We ran rev-vdW-DF2 on substitutional Mg at the Ni site 4.3 Å below the Al-terminated NiAl(100) surface and found that its Mg height above the topmost atoms of the clean surface is -4.18 Å, its shift of Mg from its lattice site is 0.12 Å, its distance between Mg and the closest Al atom is 2.65 Å, its distance between Mg and the closest Ni atom is 2.68 Å, its atoms-in-molecules (AIM) charge of magnesium is 1.47 e and its largest shift in a host atom's position is 0.29 Å.